Computed values

Crystal & Case & Method & Remark & Effective out-of-plane k value over ±1 MV/cm & out-of-plane ΔP at 1 MV/cm [μC/cm²] & out-of-plane energy storage density at 1 MV/cm [J/cm³] \\
\hline
TiO2 in the anatase structure & monodomain C2/m phase under (101) epitaxial strain of +3%, referred to ideal anatase axes, fixed-strain response at 0 K & r2SCAN+rVV10 with PBEsol's Born charges and ε∞ & this method missed its lab check & 44.1 & 3.82 & 1.90 \\